Computed values

crystal & symmetry & system & method & remark & ΔE_sub [eV] \\
\hline
hexagonal TaWS2Se2 & P-6m2, #187 & Sb_{Se}, 1 in 8 & PET-OMAD-S (machine-learned potential) & doubtful: it includes the strain energy of another functional's geometry & 1.7 \\
3C-SiC & F-43m & P substituting for C, 1 in 27 & PET-OMat-S (machine-learned potential) & - & 1.4 \\
HfTi2C3 & P-3m1 & Na substituting for Hf, 1 in 4 & DFT (PBE) & - & 7.1 \\
orthorhombic Ga5BAs6 & Pmm2, #25 & Si_{As} (site 4 of 4), 1 in 12 & DFT (PBEsol) & - & 1.3 \\